Task: estimate the DFT-r2SCAN result for Cs2Na2MgZnO4 in C2.
Answer: frequency of the highest optical mode at Γ in the computed cell 531.4 cm^-1 and formation energy referenced to the C2/c phases of CsNaZnO$_{2}$ and CsNaMgO$_{2}$ -2.396 meV per atom

Q: What does vdW-DF2 give for Y$_{2}$AsN in P4/mmm, no. 123?
A: The frequency of the highest optical mode at Γ in the computed cell is 267.1 cm^-1.

Q: What does DFT-HSE06 give for Sr4NiPtCu2P4 in Imm2?
A: The frequency of the highest optical mode at Γ in the computed cell is 321.5 cm^-1 and the formation energy referenced to the P$\bar{6}$m2 phases of Sr$_{2}$NiCuP$_{2}$ and Sr$_{2}$PtCuP$_{2}$ is -5.813 meV per atom.

Task: estimate the DFT-r2SCAN result for CrWPt$_{2}$ in C2/m, no. 12 (remark: doubtful).
Answer: frequency of the highest optical mode at Γ in the computed cell 248.7 cm^-1